{"formula": "CuHg2BS4", "sg": "C2", "xc": "HSEsol", "calculated band-gap energy [eV]": 1.19}
{"formula": "Y4Ag2ZnAl", "sg": "R-3m, rhombohedral", "case": "(10-10)-oriented surface, film thickness 4.4 Å", "xc": "HISS", "calculated band-gap energy [eV]": 0.00}